Simulation summary

When NaCl-type MgO with 8 Cd substituted for Mg per 16 formula units (one quasi-random cell, stress-free, space group P1, pseudocubic axes a ≤ b ≤ c) is calculated with PBEsol (remark: the same calculation in r2SCAN+rVV10 missed its lab check), the polar soft-mode frequency ωSM along a is 132 cm⁻¹, the soft-mode frequency (E ∥ b) is 96 cm⁻¹ and the soft phonon frequency for polarization along c is 96 cm⁻¹.
We ran r2SCAN+rVV10 on rock-salt MgO with 2 Cd for Mg in 16 formula units (one quasi-random cell, stress-free, space group Fmmm) (remark: not checked against measurements) and found that its average Cd bond length is 2.248 Å, its minimum Cd bond distance d_min is 2.236 Å, its effective coordination number of Cd is 6, its largest deviation of Cd from its ideal lattice site is 0.01 Å, its average Mg bond length is 2.114 Å and its minimum Mg bond distance d_min is 2.012 Å.
When Ca on Ti's site in Ti5Si3 [P63/mcm] (the lowest of the inequivalent sites) is calculated with r2SCAN (remark: not checked against measurements), the solution energy of Ca relative to bulk Ca and bulk Ti is 2.09 eV.
When an O vacancy with added H near the interface of Al-doped HfO2/SiO2 on Si(001) (0.5 Å into the amorphous SiO2 from interface 2, the first interface of SiO2 with HfO2) is calculated with r2SCAN (remark: one site in one model; not checked against measurements), the H binding energy at fixed charge state q = 0 (free-atom reference, positive = bound) is 0.94 eV.
When a Pb_{Al} center in ordered In0.25Al0.75P [P-43m] (an ordered alloy, with the pure elements as reservoirs) is calculated with HSE06 (remark: not checked against measurements), the defect formation enthalpy with the Fermi energy at midgap is 2.34 eV, the favored charge state for the Fermi level at the gap center is 1 e, the E_f(q = +1, EF = E_VBM) is 1.14 eV, the E_f(q = 0, EF = E_VBM) is 2.84 eV and the E_f(q = -1, EF = E_VBM) is 4.96 eV.
When a Se_{O} center in ordered Hf0.5Zr0.5O2 [P2_1] (an ordered alloy, on the 2a site with 2 Zr + 1 Hf + 1 O neighbours at a mean 2.21 Å) is calculated with r2SCAN (remark: this charge state isn't settled), the nearest-neighbor Se-Zr distance (charge state -1) is 2.44 Å and the Se off-site displacement, q = -1 is 0.43 Å.
When the O interstitial near the amorphous HfO2/monolayer MoS2 interface (0.1 Å into the monolayer MoS2 from interface 1, bonded to 1 S at charge 0, bonded to 1 H + 1 Hf at charge -2) is calculated with HSE06+D3(BJ) (remark: one site in one model; the defect moves or rebonds away from this site; this method missed its lab check), the Fermi level at the 0/-2 charge-state crossover, relative to the monolayer MoS2 VBM is 1.56 eV, the ε(0/-2) below the CBM of monolayer MoS2 is 0.56 eV, the (0/-2) charge transition level above the VBM of amorphous HfO2 is 2.38 eV and the E_CBM(a-HfO2) − ε(0/-2) is 3.18 eV.
We ran harmonic transition-state theory on r2SCAN+rVV10//rev-vdW-DF2 on H transfer from adsorbed N2H4 to adsorbed acac, giving Hacac* + NH2NH*, on Pt(111) (Hacac: acetylacetone (enol), acac: acetylacetonate) (remark: the same calculation in rev-vdW-DF2 missed its lab check on barriers) and found that its log₁₀(k_−1/s⁻¹), reverse step, per site with θ = 1 for each reacting adsorbate, T = 300 °C is 9.1.
When randomly distributed Zn_Rh substitutional defects in rhodium metal [Fm-3m] (5.8 per 100 lattice sites, atoms at rest, averaged over directions) is calculated with LDA + Kubo-Greenwood on PBEsol geometries, the residual resistivity ρ0 is 18.4 μΩ·cm and the residual electrical resistivity normalized by defect concentration is 3.2 μΩ cm per % of sites.
When thermal ALD of Ni2Al3 on Al-terminated Ni2Al3(10-11) from Ni(tmeda)Cl2, then AlH3(N(CH3)3) (doses: 10 Pa for 2 s then 100 Pa for 10 s, with 5 s purges, tmeda: tetramethylethylenediamine) is calculated with a mean-field microkinetic model on r2SCAN+rVV10//rev-vdW-DF2 (worse than guessing on published processes) (remark: this model missed its lab check; the precursor already loosens a ligand as it lands; the model has no sink for the precursor's carbon, so any that stays limits growth; some by-products' volatility is assumed; the precursor may be bound too weakly, as this method favours another spin; growth, off the film's composition, with solid AlN favoured; the co-reactant alone keeps depositing its own metal), the net Al deposition per ALD cycle at 100 °C is 31 atoms/nm² and the net Ni deposition per ALD cycle at 100 °C is 1.8 atoms/nm².
When Al diffusion along the (21-31) twin boundary in hcp Ru is calculated with RPBE (remark: the same calculation in r2SCAN missed its lab check), the segregation energy, E_seg, with respect to the most stable bulk site in Ru (negative for attraction) is -0.56 eV.
When gaseous MoCp(OMe) (name: (cyclopentadienyl)(methoxo)molybdenum) is calculated with G0W0@ωB97X-D3(BJ)//ωB97X-D3(BJ) (remark: not checked against measurements), the ionization energy of occupied level 7, counted from the highest, degenerate levels grouped is 12.8 eV, the ionization energy of occupied level 8, counted from the highest, degenerate levels grouped is 13.1 eV, the ionization energy of occupied level 9, counted from the highest, degenerate levels grouped is 14.0 eV, the ionization energy of occupied level 10, counted from the highest, degenerate levels grouped is 15.2 eV, the ionization energy of occupied level 11, counted from the highest, degenerate levels grouped is 15.4 eV and the ionization energy of occupied level 12, counted from the highest, degenerate levels grouped is 17.6 eV.
We ran optB88-vdW//rev-vdW-DF2 on CH3OH* decomposition to CH2OH* + H* over Ir(211) in the presence of coadsorbed ethylcyclopentadienyl (EtCp) at 1.6 nm⁻² (1.82 nm² cell) (remark: the same calculation in rev-vdW-DF2 missed its lab check on clean surfaces' barriers; the barrier may be too high, as the path starts above the reactants' lowest state) and found that its activation barrier relative to the adsorbed reactant is 0.58 eV and its reverse Ea relative to isolated adsorbed products is 1.21 eV.
When the (Va_{Te} + Va_{Zn}) complex in zinc-blende ZnTe (in its lowest form at each charge) is calculated with r2SCAN (remark: not checked against measurements), the trap level Et − Ev (0/2−) is 1.27 eV, the pressure coefficient of ε(0/-2) − EV is -111 meV/GPa and the pressure coefficient of the energy separation from the (0/-2) level up to the CBM is 212 meV/GPa.
When a Zn_{Y} center in cubic yttria [Ia-3] (on the Y site with 6 O neighbours at a mean 2.28 Å, net spin 3 μB at charge +2 and 2 μB at charge +1, in a metastable form at charge +1) is calculated with HSE06 (remark: the same atoms are lower as another defect; the spin is unsure; the carrier changes its orbital on the way; the host also self-traps holes; such barriers missed their lab check, and real ones can be far lower), the classical barrier for hole capture at charge state +1 (configuration-coordinate diagram) is 0.11 eV.
We ran ωB97M-V/C-PCM//B3LYP-D4 on the Ge-Ge bond oxidation of Ge(GeH3)3-GeH3 (germanium cluster model) by H2O2 with F⁻ in aqueous solution (3 further explicit waters, etchant at 1 mol/L, its parts already together, one-step oxidation) (remark: this method missed its lab check; the change with temperature is unreliable; ωB97M-V's barriers for Ge and SiGe are far above those from measured etch rates) and found that its log10 of the reaction rate per bond in 1/s from the Eyring equation at 80 °C with the preassociated etchant complex at 1 M is -11.7.
We ran rev-vdW-DF2 on the band of the bend of OH bonded to Si (mixed with the Si-O stretch of OH bonded to Si; motion of the slab's own bonds; 5 modes per cell) at the reacting site after the step O-MoOCl3* + NH3 → O-MoOCl2(NH2)* + HCl (earlier: MoOCl4 binds at O-H and loses Cl as HCl) on α-cristobalite SiO2(101) with a single-silanol density of 4.9 nm⁻² (1.6 nm² cell) (remark: such values missed their lab check in r2SCAN+rVV10; the product may have lower forms) and found that its intensity-weighted band center in the harmonic approximation is 965 cm⁻¹.
We ran r2SCAN on a dangling bond on a Si atom bonded to three N, with F added, near the interface of Si3N4 on the polar orientations of GaN (5.1 Å into the amorphous Si3N4 from interface 2, the N face, (000-1), of GaN against Si3N4) (remark: one site in one model; the site was built around H, so may be tight; a lower structure may be missing; not checked against measurements) and found that its F passivation (binding) energy vs. interstitial F at 4.7 Å depth in amorphous Si3N4, EF − EV = 0 in GaN, positive if bound is 3.71 eV, its F dissociation energy to an interstitial site 4.7 Å into a-Si3N4, midgap EF of GaN (positive if bound) is 3.50 eV and its F dissociation energy to an interstitial site 4.7 Å into a-Si3N4, EF at the GaN CBM (positive if bound) is 2.32 eV.
We ran r2SCAN on a Ga atom (neighbours O at 1.82, 1.83 and 1.84 Å; nearest metal Ga at 2.80 Å; 1.68 Å from the defect) at an O vacancy with one H 2.5 Å away (charge 0; as H on metal; the missing O was bonded to 2 Ga and 1 Zn; the metals nearest to the vacant site are Ga at 1.7 Å, Ga at 1.8 Å, Zn at 2.4 Å, Ga at 2.9 Å and Ga at 3.1 Å) in Ga-Zn-O in the amorphous phase (Ga:Zn at. ratio 5:1) (remark: not checked against measurements; a learned potential made the glass; this method's Ga and In couplings were 30 to 70% too small in two measured radicals; the isotropic part lacks core polarization; this form is never the stable one in HSE06) and found that its ⁶⁹Ga isotropic HFC constant is 520 MHz, its smallest-magnitude principal value of the ⁶⁹Ga hyperfine tensor is 466 MHz, its intermediate-magnitude ⁶⁹Ga A-tensor principal component is 472 MHz and its largest-magnitude ⁶⁹Ga A-tensor principal component is 623 MHz.
We ran r2SCAN on r2SCAN+rVV10 geometries on a surface Si atom (bonded to 3 Si, and to C of the adsorbate; 0.1 Å above the adsorbate-free surface's top heavy atom) beside reacted CO (inserted into a surface Si-Si bond) on bare 2×2 adatom–rest-atom reconstructed (111) face of Si (coverage 0.65 per nm²) (remark: the real surface's full reconstruction is left out; other products may be lower) and found that its ground-state Bader charge of Si is 0.54 e and its Bader charge on Si in the core-hole state, including the charge of the hole is -0.42 e.
We ran HSE06 on Zn on Pb's site in PbZrO3 [Pbam] (on the 4g site with 4 O neighbours at a mean 2.50 Å) (remark: the host's gap is unsure) and found that its trap level Et − Ev (2+/0) is 0.43 eV, its trap depth Ec − Et (2+/0) is 3.50 eV, its trap level Et − Ev (0/2−) is 3.20 eV and its trap depth Ec − Et (0/2−) is 0.72 eV.
We ran r2SCAN+rVV10 on Mo(C6H6)2 adsorbed on bare RuO2(110) (coverage 0.85 per nm², intact) (remark: partly dissociated, with a bond stretched by over 18%; the slab's magnetism is unchecked; the slab's magnetism is probably much exaggerated; at best metastable, as a reacted form is lower in r2SCAN+rVV10) and found that its energy cost of deforming the surface to its adsorbed geometry is 2.04 eV, its interaction energy between the distorted adsorbate and distorted surface is -10.68 eV and its Ec^nl contribution to E_ads is -0.83 eV.
When Nb_In defect in a free-standing InSe monolayer is calculated with HSE06 (remark: such values missed their lab check), the trap level Et − Ev (1+/0) is 0.72 eV, the trap depth Ec − Et (1+/0) is 1.55 eV, the Fermi-level position of the +1/0 charge-state transition, with the vacuum level as zero is -5.72 eV, the trap level Et − Ev (0/1−) is 2.44 eV, the trap depth Ec − Et (0/1−) is -0.17 eV and the Fermi-level position of the 0/-1 charge-state transition, with the vacuum level as zero is -3.99 eV.
We ran HSE06 on a Si DB backed by three C atoms near the 4H-SiC(0001)/Al2O3 interface (0.8 Å into the 4H-SiC from interface 1, the Si face, (0001), of 4H-SiC against Al2O3, total charge 0, reaction: Si• + NH3 → Si-NH2 + H) (remark: one path at one site in one model; an end point may not be fully relaxed; not checked against measurements) and found that its relative energy of the final state (zero: separated neutral dangling bond and NH3 gas molecule) is -0.04 eV.
When GaAlAs2 in the P-4m2 structure with 6.25% Te occupancy of the As sublattice (1.4×10²¹ cm⁻³) (ordered alloy, periodic array of neutral dopants, at the undoped r2SCAN lattice, no spin-orbit coupling) is calculated with HSE06 on r2SCAN geometries (remark: not checked against measurements), the energy shift of the top of the valence band on doping, with the cores of the host atoms lined up is -0.089 eV, the spectral weight retained by the valence band edge is 99 %, the Te contribution to the valence band maximum is 6.0 %, the change in CBM energy due to doping, with the host atom cores as reference is -0.068 eV, the retained spectral weight at the conduction band minimum (CBM) is 99 % and the tellurium character of the conduction band edge is 3.1 %.
We ran PW6B95-D3(BJ)//ωB97X-D3(BJ) on the protonolysis reaction Rh(CH2CHCH2)3(g) + HBr(g) → Rh(CH2CHCH2)2Br(g) + CH3CHCH2(g) (remark: the same calculation in ωB97M-V missed its lab check on transition metals' reaction enthalpies) and found that its reaction enthalpy ΔHr (298 K) is -70.6 kJ mol⁻¹.
We ran rev-vdW-DF2//r2SCAN+rVV10 on a rearranged form of bare C54-TiSi2(001), after adsorbing 5.1 O per nm² (1.57 nm² cell) (remark: a rebuilt layer, which a real surface needn't reach) and found that its work function (WF) is 4.76 eV and its modification-induced work function change, ΔΦ is 0.18 eV.
We ran HSE06 ΔSCF on r2SCAN geometries on an O atom (neighbours Ga at 1.83 Å (which has 4 O), Ga at 1.92 Å (5 O), In at 2.12 Å (6 O); 3.65 Å from the defect) at an O vacancy (charge 0; the missing O was bonded to 1 In and 2 Ga; nearest metals In at 1.2 Å, Ga at 1.6 Å, Ga at 3.2 Å, Ga at 3.3 Å and Ga at 3.4 Å) in amorphous InGaZnO_x (In/Ga/Zn molar ratio 1/4/1) (remark: not checked against measurements; a learned potential made the glass; includes a lasting rearrangement of the glass) and found that its O 1s core-level shift (CLS) from the mean O binding energy in the pristine film is 0.16 eV.
We ran r2SCAN on the (La_{Hf} + H_{i}) complex in polar orthorhombic hafnia [Pca2_1] (charge 0, C1 symmetry, atom: the defect's H, with 1 O, 2 Hf and 1 La as neighbours) and found that its largest eigenvalue of the on-site force-constant matrix (all other atoms held fixed) is 45.0 eV/Å², its second-largest eigenvalue of the single-atom Hessian (all other atoms frozen) is 3.18 eV/Å², its lowest eigenvalue of the single-atom Hessian (all other atoms frozen) is 1.62 eV/Å² and its decrease in harmonic zero-point energy on replacing hydrogen with deuterium is 90 meV.
We ran ωB97M-V/C-PCM//B3LYP-D4 on Zr–O bond cleavage in ZrF3-OZr(OH)3 (a cluster model of ZrO2) by HF in aqueous solution (3 further explicit waters, etchant at 1 mol/L, a path on which the metal first binds the new group) (remark: this method missed its lab check; the metal has fewer neighbors than in many solids, so may react far more easily than its film; the metal may hold too few waters; ωB97M-V's barriers on metals are below measured ones; forms with a further bridge, which can be much lower, were left out) and found that its free energy of activation ΔG_act (25 °C, max. rise from reactants or any prior minimum) is 87.7 kJ mol⁻¹ and its log10 k (Eyring, per bond, k in s⁻¹, 25 °C, 1 M etchant) is -2.6.
We ran r2SCAN+rVV10 on Ba-substituted polar orthorhombic Hf0.5Zr0.5O2 with Ba on 3.12% of cation sites and 1.56% of the O sites vacant to compensate it ((001) film at +1% biaxial strain, one quasi-random Zr16Hf15BaO63 cell, uniform polarization reversal with oxygen crossing the cation planes, through Pbcm) and found that its average displacement of the anions with respect to the cations is 0.688 Å and its effective charge per anion over the polarisation reversal path is -2.07 e.
When 4H-SiC(000-1):H (one H per top C atom) following adsorption of 2.0 HF per square nanometre (0.98 nm² cell) is calculated with r2SCAN+rVV10 (remark: a rebuilt layer, which a real surface needn't reach; on the hexagonally stacked one of this polytype's two terraces), the mean Bader charge of added H bonded to 1 C is -0.04 e and the r(H-C), average bond length for added H atoms bonded to 1 C is 1.089 Å.